DFT results

RuPS (P2_1/c, monoclinic) | an optimally tuned hybrid with spin-orbit coupling | calculated band gap: 1.66 eV
MnF3 (C2/m) | r2SCANh | net moment: 0.00 μB per atom